First-principles data

compound & system & functional & remark & shift on doping of the fourth-lowest level into which the conduction band edge splits (majority spin) [eV] & spectral weight of the fourth-lowest level into which the conduction band edge splits (majority spin) [%] \\
\hline
2H-phase WSe$_2$ (P63/mmc) with 4.17% Mn-for-W substitution (dopant concentration 6.7×10²⁰ cm⁻³) & bulk layered crystal, periodic array of neutral dopants, at the undoped r2SCAN+rVV10 lattice, site symmetry mm2, no spin-orbit coupling & LAK on r2SCAN+rVV10 geometries & not checked against measurements; another form is close in energy, and other methods may prefer it & 0.269 & 15 \\